Calculated properties

compound & system & theory & remark & initial-state contribution to the Zn 1s binding energy shift from the average over Zn atoms in the defect-free film [eV] & initial-state Zn 1s core-level binding energy shift relative to the same atom in the defect-free structure [eV] \\
\hline
amorphous InGaZnO$_4$ generated with a cooling rate of 3 K/ps & Zn atom (bonded to 4 O; to 5 O without the defect; 3.50 Å from the defect) at an O vacancy holding two H (charge 0; as two H on metals; the missing O was bonded to 1 In, 1 Ga and 1 Zn; nearest metals Zn at 2.1 Å, In at 2.1 Å, Zn at 2.7 Å, Ga at 3.0 Å and Ga at 3.1 Å) & DFT-r2SCAN & not checked against measurements; a learned potential made the glass; with the core hole its sign may differ & -0.48 & -0.39 \\